| compound | case | method | remark | result |
|---|---|---|---|---|
| As_2O≡Ga• near Al2O3 on cation-terminated In0.5Ga0.5As(001) | 0.5 Å into the In0.5Ga0.5As from interface 2, the lower cation-terminated (001) face of In0.5Ga0.5As against Al2O3, total charge 0, reaction: Ga-H → H in one of that atom's back bonds | HISS + transition-state theory with a kT/h prefactor | one path at one site in one model; the bonds that change differ from those named; not checked against measurements | log10 kf (kf in s⁻¹, ZPE-corrected) at 125 °C -8.8; log10 kf (kf in s⁻¹, ZPE-corrected) at 400 °C 0.3; log10 of the ZPE-corrected reverse rate constant in s⁻¹ at 125 °C 2.1; log10 of the ZPE-corrected reverse rate constant in s⁻¹ at 400 °C 6.7 |
| one Al atom on free-standing pristine graphene sheet under 2% biaxial tension | where it lands | r²SCAN+rVV10 | the spin state depends on the k-mesh | μ_Al (Hirshfeld) 0.00 μ_B; total magnetization 0 μ_B |